{"compound": "orthorhombic As2Se2O7", "space_group": "Imm2", "method": "HSE06+D3", "theoretical minimum direct energy gap [eV]": 5.31, "mass per unit volume [g/cc]": 3.82, "energy relative to competing phases [meV per atom]": 48}